At the ωB97M-V/SMD//B3LYP-D4 level, the second transition state in the aqueous cleavage of the Zn-O bond of Zn(OH)(H2O)2-OSn(OH)3 (a cluster model of an oxide of In, Ga, Zn or Sn, such as IGZO or ITO) by HCl (3 further explicit waters, etchant at 1 mol/L, its parts already together, a path on which the metal first binds the new group; at this point: Zn-O breaks) shows a Zn-O Wiberg bond order (bond to the leaving group) of 0.04.